Formula, Space group, System, Theory, Remark, Result
the gas-phase dissociative electron attachment e⁻ + WSF3 → WF3⁻ + S, -, -, PBE0-D3(BJ)//ωB97X-D3(BJ), not checked against measurements, "E_th (thermochemical, 0 K) 3.82 eV"
the reaction CCHCHCHCC* → CHCHCHCC* + C* on Mo/N-terminated β-Mo2N(001), -, -, harmonic transition-state theory on r2SCAN+rVV10//rev-vdW-DF2, the same calculation in rev-vdW-DF2 missed its lab check on barriers, "log10 k_fwd (s⁻¹) at 200 °C 4.4; log10 k_fwd (s⁻¹) at 300 °C 5.8; log10 k_fwd (s⁻¹) at 400 °C 6.8; log10 k_b (s⁻¹ per site, unit coverages) at 300 °C -1.0"
gaseous IrF2, -, name: iridium difluoride, binary-encounter-Bethe (BEB) theory on Hartree-Fock orbitals with an ωB97M-V threshold, not checked against measurements; Hartree-Fock's electronic state may differ from DFT's, σ_max (total electron-impact ionization) 6.85 Å²; electron energy at the peak of the ionisation cross section 100 eV
free-standing rutile (P42/mnm) TiO2(110) slab with 4 cation layers, -, "double-sided adsorption, 1 NH3 per side per (2×1) cell of 38 Å²", one-shot HSE06 on r2SCAN+rVV10 orbitals and geometries, not checked against measurements; these methods wrongly put other TiO2 phases below rutile, E − E(bulk P42/mnm rutile + free NH3) at 0 K 27.5 meV per cation
amorphous Si3N4 with 4.3×10¹⁴ cm⁻² NH2 and 4.3×10¹⁴ cm⁻² NH, -, "(cyclopentadienyl)trimethoxohafnium adsorbed on a full inhibitor layer of acetic acid (bound by AcOH + NH2* → C2H3O2* + NH3; 4.3 per nm²), less one molecule per cell,, surface cell area 1.16 nm²", r2SCAN+rVV10, one patch of a glass that a learned potential made; the slab has a lower form, d_min(H_molecule–Si_surface) 2.93 Å; precursor Hf height relative to the top of the undisturbed layer (highest heavy atom) 1.0 Å; net molecular charge in the adsorbed state (Bader partitioning) 0.01 e
Cl-for-O substitution in amorphous Ga-Zn oxide with 1 Ga to every 2 Zn, -, "O site, first coordination shell in the undefected structure: 2 Ga (1.83, 1.85 Å) + 1 Zn (1.99 Å)", DFT (r2SCAN), a learned potential made the glass; not checked against measurements; one site in one model; includes a lasting rearrangement of the glass; in a larger cell the conduction band may take its electrons, (+/-) charge transition level below the CBM -0.91 eV
alpha-aluminum(III) oxide, -, "Ge–vacancy defect pair (Ge_Al–Va_Al), charge 0, spin 1, about C1 symmetry, nucleus: Ge with 6 O at 1.84 to 1.95 Å, part of the defect, 3.81 Å from the atom with the most spin", hybrid DFT (HSE06), the ground state is unsure; the isotropic part lacks core polarization, isotropic ⁷³Ge hyperfine constant 0.21 MHz; anisotropic ⁷³Ge hyperfine coupling constant b (A∥ = a + 2b) -0.03 MHz
amorphous HfO2 with 6.7 OH per 100 Å² of surface, -, "reaction [C4H10O3P]H* + Hf(MeCp)2Me(OMe) → [C4H10O3P]Hf(MeCp)2(OMe)* + CH4 (Hf(MeCp)2Me(OMe) = methoxo(methyl)bis(methylcyclopentadienyl)hafnium) at a full inhibitor layer of butylphosphonic acid (bound by BuPO3H2 + OH* → PC4H10O3* + H2O; 3.3 per nm²), cell footprint 1.19 nm², gas pressure set to 10 Pa", transition-state theory on ωB97M-V//r2SCAN+rVV10, not checked against measurements; one patch of a glass that a learned potential made; with estimated vibrations, Arrhenius parameter E_a for the rate constant from the adsorbed state at 250 °C 1.02 eV; decadic logarithm of the rate coefficient in s⁻¹ for reaction out of the adsorbed state at 250 °C 2.5; log10 of the reactive sticking probability at 250 °C -7.1
amorphous SiO2 between TiN(001) electrodes with 1.7 more O per nm², -, Si atom (bonded to 4 O at 1.60 to 1.68 Å; 3.3 Å into the amorphous SiO2 from the electrode's outer plane) in a stack, LAK ΔSCF on r2SCAN geometries, atoms' shifts narrowly missed their lab check; one small model of the interface; the shift's zero is unsure by a few tenths of an eV; the frozen core made Si's shifts 12% too large in test molecules, "Si 2p core-electron binding energy shift (ΔCEBE), zeroed at the mean for amorphous SiO2 lying 3 to 5.5 Å from the metal 0.38 eV"
reaction CH* → C* + H* on Ni/Si-terminated NiSi(111) precovered with 7.8 Si per nm², -, supercell area of 1.16 nm², RPBE//rev-vdW-DF2, the surface itself rearranges, "E_a from the adsorbed reactant 2.12 eV; reverse barrier height, E_b,rev, from products at infinite separation on the surface 1.50 eV"
gas-phase reaction WF5 → WF4 + F, -, -, r2SCAN+rVV10//PBE0-D3(BJ), -, ΔH_298K of reaction 472.5 kJ/mol
"vacancy-compensated Sb-doped ZrO2 in the antipolar Pbca structure, 12.5% Sb on cation sites, 3.12% V_O on O sites", -, "σ = 0, single SQS configuration, Zr28Sb4O62", HSE06 on r2SCAN+rVV10 geometries, not checked against measurements, "HOMO energy relative to the polar Pca2_1 phase, anion-aligned 0.16 eV; conduction band minimum relative to that of the polar Pca21 phase (aligned at the anions) -0.07 eV"
interstitial hydrogen in amorphous indium zinc oxide (In:Zn = 1:2), -, realization no. 6 of the 156-atom cell, r2SCAN + transition-state theory, "a learned potential made the glass; the activation energy is too high, to judge by measurements", "Arrhenius E_a of defect diffusivity D, charge +1, 100–400 °C 1.17 eV; log10 of the Arrhenius prefactor of the diffusivity in cm²/s for charge +1 between 100 and 400 °C -0.8"
zinc blende gallium monophosphide, -, vanadium atom occupying a Ga lattice site, DD-RSH-CAM, -, "V–P nearest-neighbour bond length for charge 0 2.37 Å; V off-site displacement, q = 0 0.07 Å; V–P nearest-neighbour bond length for charge -1 2.41 Å; V off-site displacement, q = -1 0.11 Å"
amorphous SiO2 with 4.1 OH per 100 Å² of surface, -, "reaction O-H* + MoCl5 → O-MoCl4* + HCl at a full inhibitor layer of pinacolborane (bound by HBpin + H* → BC6H12O2* + H2; 2.8 per nm²), surface cell area 1.45 nm²", optB88-vdW//r2SCAN+rVV10, not checked against measurements; one patch of a glass that a learned potential made; the reference layer relaxed to a lower form; the slab has a lower form, "E_TS − E(separated reactants) 1.59 eV; activation energy E_a referenced to the adsorbed state 2.45 eV; shift of the transition-state energy by the inhibitor, inhibited less uninhibited surface, each at its best site 2.21 eV; E(adsorbed products) − E(separated reactants) 1.32 eV; overall reaction energy, separated reactants to separated products 1.52 eV"
amorphous In-Ga-Zn oxide (In:Ga:Zn = 1:2:1), -, "In atom (neighbours O at 2.09, 2.09, 2.11, 2.19 and 2.24 Å; nearest metal Zn at 3.09 Å; 2.74 Å from the defect) at interstitial H (charge 0; as unbonded H; nearest metals Zn at 2.3 Å, Ga at 2.5 Å, Zn at 2.7 Å, Ga at 2.7 Å and In at 2.7 Å)", DFT (r2SCAN), a learned potential made the glass; this method's Ga and In couplings were 30 to 70% too small in two measured radicals; the isotropic part lacks core polarization; this form is never the stable one in HSE06, isotropic hyperfine parameter a for In-115 -75.7 MHz; ¹¹⁵In HFCC (smallest-magnitude principal component) -74.3 MHz; ¹¹⁵In A-tensor principal value (middle by absolute value) -75.8 MHz; ¹¹⁵In HFCC (largest-magnitude principal component) -77.0 MHz
the reaction HfCl3* → HfCl2* + Cl* on Si-terminated HfSi(210) (axes b < c < a), -, -, RPBE//rev-vdW-DF2, -, E_a from the adsorbed reactant 1.06 eV
the reaction IrF* → Ir* + F* on Ir(111) precovered with 2.9 I per nm², -, 1.03 nm² cell, optB88-vdW//rev-vdW-DF2, this method puts whole depositions too far uphill, reaction energy with each species adsorbed separately 0.72 eV
phosphorus–chromium neutral-atom pair in isolation, -, "zero of energy at infinitely separated atoms, lowest electronic state obtained", scalar-relativistic CCSD(T), not checked against measurements, interaction energy at a separation of 1.2 Å 25.44 eV; interaction energy at a separation of 1.3 Å 16.07 eV; interaction energy at a separation of 1.4 Å 9.549 eV; interaction energy at a separation of 1.5 Å 5.105 eV; interaction energy at a separation of 1.6 Å 2.317 eV; interaction energy at a separation of 1.8 Å -0.792 eV
MgO, Fm-3m, "P on O's site, net spin 0 μB at charge +3 and 1 μB at charge +2", HSE06 + one-dimensional multiphonon theory, "it has rearranged away from the named sites; a lower electronic state was found; one charge is never the lowest (negative U); the carrier changes its orbital on the way; one vibration describes it poorly; from an extrapolated curve; other routes probably dominate; such values missed their lab check badly, and real capture can be far faster", "direct nonradiative multiphonon electron capture cross section at T = 300 K, initial charge state +3 2.4e-16 cm²; direct nonradiative multiphonon electron capture cross section at T = 150 K, initial charge state +3 2.7e-16 cm²; direct nonradiative multiphonon electron capture cross section at T = 450 K, initial charge state +3 3.3e-16 cm²; electron capture coefficient C_n at 300 K by direct multiphonon capture, initial charge state +3 4.7e-09 cm³/s; activation energy of the electron capture cross-section near 300 K, charge state +3 0.01 eV"
an adlayer of SiF on Mo(321), -, 1.11 nm² cell, rev-vdW-DF2, -, "work function at a coverage of 7.2 per nm² 6.38 eV; mean net charge per adsorbate from Bader analysis, coverage 7.2 per nm² -0.25 e; work function at a coverage of 9.0 per nm² 6.50 eV; mean net charge per adsorbate from Bader analysis, coverage 9.0 per nm² -0.20 e; work function at a coverage of 10.8 per nm² 6.74 eV; mean net charge per adsorbate from Bader analysis, coverage 10.8 per nm² -0.17 e"
Sc(C2H4)Cp2 adsorbed on Al/Sc-terminated Al3Sc(111), -, -, rev-vdW-DF2, -, minimum adsorbate–surface C–Al distance 2.25 Å; minimum adsorbate–surface C–Sc distance 2.36 Å; longest Sc-C bond length in the adsorbate 2.51 Å; maximum C-C bond length within the adsorbate 1.50 Å
Pca2₁ Hf0.5Zr0.5O2 with 6.25% Ce on the cation sites, -, "Hf15Zr15Ce2O64 SQS supercell, one configuration, matched to the polar phase's (111) plane at +3% biaxial strain, own lowest-energy orientation", r2SCAN+rVV10, -, O effective coordination number 3.3; average length of bonds to O 2.156 Å
FeB-type YNi, -, r2SCAN-optimized geometry with lattice parameters b < c < a, r2SCAN + SOC, -, mean Fermi velocity v_F 3.89 ×10⁵ m/s
amorphous-phase InGaZnO4, -, "In atom (bonded to 5 O; 3.91 Å from the defect) at an O vacancy (charge 0; the missing O was bonded to 1 In, 2 Ga and 1 Zn; nearest metals Ga at 1.5 Å, Ga at 1.7 Å, Zn at 2.2 Å, In at 2.4 Å and Ga at 3.5 Å)", DFT (r2SCAN), not checked against measurements; a learned potential made the glass; with the core hole its sign may differ, initial-state contribution to the In 1s binding energy shift from the average over In atoms in the defect-free film -0.16 eV; initial-state In 1s core-level shift (CLS) from the same atom's binding energy in the pristine structure -0.01 eV
the gas-phase dissociative electron attachment e⁻ + CH2(SiMe3)2 → (CH3)3SiCH2Si(CH2)(CH3)2⁻ + H, -, parent molecule: bis(trimethylsilyl)methane, B2GP-PLYP-D3(BJ)//ωB97X-D3(BJ), not checked against measurements, "E_th (thermochemical, 0 K) 3.23 eV"
wurtzite gallium mononitride, -, "Ga antisite on the N site (Ga_N), N↑ − N↓ equivalent to 3 μB at q = +1 and 2 μB at q = 0", HISS, such values missed their lab check, "Franck–Condon shift d_FC in charge state +1, from the geometry of charge state 0 0.60 eV; Huang–Rhys factor for lattice relaxation after the charge-state change 0 → +1, evaluated in charge state +1 14; accepting-mode phonon energy ħΩ for charge state +1, along the +1/0 configuration coordinate 36 meV; Franck–Condon shift d_FC in charge state 0, from the geometry of charge state +1 0.64 eV; Huang–Rhys factor for lattice relaxation after the charge-state change +1 → 0, evaluated in charge state 0 14; accepting-mode phonon energy ħΩ for charge state 0, along the +1/0 configuration coordinate 39 meV"
•Si≡O3 defect near the interface of SiO2 on Si-strained Si0.75Ge0.25(001), -, "3.6 Å into the amorphous SiO2 from interface 2, total charge 0, reaction: Si-F + H2O → Si-OH + HF", r2SCAN+rVV10 + transition-state theory with a kT/h prefactor, one path at one site in one model; not checked against measurements, "common logarithm of the forward rate coefficient in s⁻¹, with zero-point correction, at 125 °C -1.2; common logarithm of the forward rate coefficient in s⁻¹, with zero-point correction, at 400 °C 4.8"
Si(100)-(2×1):H with one H per dimer atom, -, "reaction [C4H9O3P]H* + MoCl5 → [C4H9O3P]MoCl4* + HCl at a full inhibitor layer of butylphosphonic acid (bound by BuPO3H2 + H* → PC4H10O3* + H2; 5.1 per nm²), cell footprint 1.18 nm², gas pressure set to 10 Pa", transition-state theory on rev-vdW-DF2//r2SCAN+rVV10, "not checked against measurements; a chelated product may be lower; from a constrained structure, not a true saddle; its electronic state is in doubt; the separated products may be too high; the true top may be higher; with estimated vibrations", "lg(r_net / s⁻¹) per site, competing pathways excluded, T = 250 °C -20.5; lg(r_net / s⁻¹) per site, competing pathways excluded, T = 400 °C -15.9; lg(r_net / s⁻¹) per site, competing pathways excluded, T = 550 °C -13.0"
polar o-phase (Pca21) Hf0.5Zr0.5O2 containing uncompensated O vacancies at a site concentration of 1.56%, -, "σ = 0, single SQS configuration, Hf16Zr16O63", HSE06 on r2SCAN+rVV10 geometries, not checked against measurements, computed band gap (counting any defect levels) 2.4 eV
gas-phase reaction Al(CH3CH(CH3)O)(CH3)2 + SiF(OH)(OSiH3)2 → Al(OSiF(OSiH3)2)(CH3)2 + CH3CH(CH3)OH, -, second reactant: a molecular model of a silanol beside a fluoride; surface modeled: silica, r2SCAN-D4//ωB97X-D3(BJ), "not checked against measurements; the pair has a much lower bound form, so the molecule may stay on the site instead; the new group bends back onto the metal, which a surface may not allow", 298 K reaction enthalpy -35.1 kJ/mol
the gas-phase dissociation InCl2(StBu) → InCl(StBu) + Cl, -, -, r2SCAN-D4//ωB97X-D3(BJ), not checked against measurements, bond dissociation energy D_0 3.76 eV